First-principles data

Formula  Symmetry  Case  Theory  Result
Cr4VTe8  P-3m1  substitutional titanium on the chromium site (8-fold site), 1 in 8  DFT-HSE06  electronic density of states near the Fermi level (within about 0.4 eV) 0.237 states/eV per atom; spin polarization around the Fermi energy 47.86 %; total spin moment per cell 24.7 μB; largest atomic spin magnetic moment 3.638 μB
SrAu2SnS4  I222  -  DFT-HSE06  computed energy band gap 1.42 eV
(101) ordered Hf2Sn0.5Ge0.5 surface  P4/mcc  4.2 Å film  DFT-PBEsol  computed energy band gap 0.00 eV
MoIr  Pmma  -  vdW-DF2  electronic density of states near the Fermi level (within about 0.4 eV) 0.701 states/eV per atom